With r2SCAN meta-GGA, we obtain for Bi substituting for Ti in Ti3AuH3 (Pm-3n) (1 in 12) a substitution energy of 3.08 eV. Calculations on As on the P site (next to 6 Rh and 3 Ti) in RhTiP (P31m, #157) (substitution level 1/9) with r2SCAN meta-GGA yield a substitution energy of 0.87 eV. Calculations on Rh on the Mo site in 3R-molybdenum(IV) sulfide (R3m, #160) (substitution level 1/16) with r2SCAN+D3(BJ) yield a substitution energy of 4.19 eV. With r2SCAN meta-GGA, we obtain for F substituting for O (next to 1 Cu and 1 Mo) in CuMoO4-III (P-1) (1 in 16) (remark: not the ground state) a substitution energy of -1.09 eV. Calculations on Ta on the Co site in L21 AlCo2Ti (substitution level 1/16) with DFT (PBEsol) yield a substitution energy of 2.72 eV. Calculations on F on the B site in FeB-type titanium monoboride (substitution level 1/16) with r2SCAN+SOC (remark: doubtful: it includes the strain energy of another functional's geometry) yield a substitution energy of -0.47 eV. With r2SCAN+rVV10, we obtain for Ag on the Au site in GaZnAu2La (I-4m2, #119) (substitution level 1/10) (remark: doubtful: it includes the strain energy of another functional's geometry) a substitution energy of 0.91 eV. Calculations on Sn substituting for Ge in Cu2GeS3 (Cmc21) (1 in 6) with SevenNet-l3i5 (machine-learned potential) yield a substitution energy of 0.02 eV. With r2SCAN+SOC, we obtain for Ag on the Mo site in A15 AlMo3 (Pm-3n, #223) (substitution level 1/24) a substitution energy of 2.67 eV. With r2SCAN+SOC, we obtain for Zn on the Au site in Au3Rb2CsAs2 (R-3m, #166) (substitution level 1/12) (remark: doubtful: it includes the strain energy of another functional's geometry) a substitution energy of 0.81 eV. Calculations on Al on the Zn site (site 3 of 3) in Zn3Sr (C2/m, #12) (substitution level 1/27) with HSE06 hybrid DFT yield a substitution energy of -0.16 eV. With vdW-DF-cx, we obtain for Co on the Ni site (site 1 of 2) in Ni6MoHf (P-6m2, #187) (substitution level 1/18) (remark: doubtful: it includes the strain energy of another functional's geometry) a substitution energy of 0.10 eV. With HSE06 hybrid DFT, we obtain for O substituting for P in In4NPAs2 (Pm) (1 in 4) (remark: doubtful: it includes the strain energy of another functional's geometry) a substitution energy of -1.44 eV. With r2SCAN+rVV10, we obtain for I on the Te site (site 2 of 2) in W2S2SeTe (P3m1, #156) (substitution level 1/6) (remark: doubtful) a substitution energy of 0.75 eV. Calculations on Ge substituting for In in Y6In2N (Fm-3m) (1 in 8) with PET-OMat-S (machine-learned potential) yield a substitution energy of 0.04 eV. With HSE06 hybrid DFT, we obtain for Li substituting for Pd in Pd2Cu3 (C2/m) (1 in 12) a substitution energy of -0.19 eV. With DFT (PBEsol), we obtain for Si on the Al site in AlNi4 (C2/m, #12) (substitution level 1/6) a substitution energy of -0.25 eV. With DFT (PBEsol), we obtain for Y on the Ba site (14-fold site) in SnGa5Ba5 (P-6m2, #187) (substitution level 1/15) a substitution energy of 0.20 eV. Calculations on S substituting for Br (site 1 of 2) in Ag2SnGeBr6 (R3) (1 in 18) with PET-OMAD-S (machine-learned potential) yield a substitution energy of 0.80 eV. With r2SCAN+rVV10, we obtain for As on the Te site in 2H-tungsten telluride (substitution level 1/16) a substitution energy of 0.65 eV. Calculations on In on the Mg site in Rh3Mg3Ge (R-3m, #166) (substitution level 1/12) with PET-MAD-S 1.6 (machine-learned potential) yield a substitution energy of 0.12 eV. With DFT-LDA, we obtain for Si on the Ga site (site 3 of 3) in ordered In0.5Ga0.5P (P-4m2, #115) (substitution level 1/8) (remark: doubtful: it includes the strain energy of another functional's geometry) a substitution energy of 1.12 eV. With rVV10, we obtain for Ge on the Sb site in Sn2Sb2Se5 (P-3m1, #164) (substitution level 1/8) a substitution energy of 0.12 eV. Calculations on Cs on the Ra site in RaO (radium oxide) (Fm-3m, #225) (substitution level 1/16) with r2SCAN meta-GGA (remark: doubtful) yield a substitution energy of 3.29 eV. Calculations on substitutional Re in fcc nickel (substitution level 1/27) with MACE-MPA-0 (machine-learned potential) yield a substitution energy of 0.11 eV. With DFT (PBEsol), we obtain for Lu on the Y site in AlScY2O6 (P2_1/c, #14) (substitution level 1/8) a substitution energy of 0.25 eV. With PET-OMAD-S (machine-learned potential), we obtain for Zn substituting for Ge in Sc4Ir7Ge6 (Im-3m) (1 in 12) a substitution energy of 1.18 eV. Calculations on Pd substituting for Ir in CaZrIr4Si4 (P4/mmm) (1 in 12) with DFT (PBEsol) yield a substitution energy of 0.42 eV. With r2SCAN meta-GGA, we obtain for Si on the Ge site (site 1 of 2) in La8Ge5Bi (I-4, #82) (substitution level 1/10) a substitution energy of 0.49 eV. With r2SCAN+D3(BJ), we obtain for Bi substituting for Hf (site 1 of 2) in TiHf2TaSe8 (P2/m) (1 in 4) a substitution energy of 4.79 eV. Calculations on P on the O site in CoPtO2 (R-3m, #166) (substitution level 1/14) with HSE06 hybrid DFT (remark: doubtful: it includes the strain energy of another functional's geometry) yield a substitution energy of 4.01 eV. With PET-OMat-S (machine-learned potential), we obtain for Fe substituting for Mo (next to 8 Mo) in W3Mo5 (Im-3m) (1 in 20) a substitution energy of 0.85 eV.